{"formula": "Al2PAs", "sg": "R3m", "case": "+2.4% biaxial strain in the (0001) plane", "xc": "PBEsol", "volume [Å^3/atom]": 22.4}
{"formula": "tetragonal LaYN2", "sg": "P4/mmm, no. 123", "xc": "r2SCAN", "volume [Å^3/atom]": 16.7}
{"formula": "trigonal Ge2Ga2Te5", "sg": "P-3m1, no. 164", "xc": "rev-vdW-DF2", "volume [Å^3/atom]": 27.1}
{"formula": "trigonal ZrSnS3Se", "sg": "P3m1, no. 156", "xc": "PBE+D3(BJ)", "volume [Å^3/atom]": 23.0}
{"formula": "cubic Mg4TiSiO8", "sg": "F-43m, no. 216", "xc": "MACE-MPA-0 (machine-learned potential)", "volume [Å^3/atom]": 10.3}
{"formula": "Mo4S3Se4Te", "sg": "Cm", "case": "+0.8% uniaxial strain along [010]", "xc": "PBE+D3(BJ)", "volume [Å^3/atom]": 19.5}
{"formula": "tetragonal IrCu2", "sg": "I4/mmm, no. 139", "xc": "PBEsol", "volume [Å^3/atom]": 12.4}
{"formula": "rhombohedral Hg2AsF", "sg": "R3m, no. 160", "xc": "CHGNet 0.3.0 (machine-learned potential)", "remark": "doubtful: it relaxed to a cell whose proportions differ from the given one's by over 8%", "volume [Å^3/atom]": 26.4}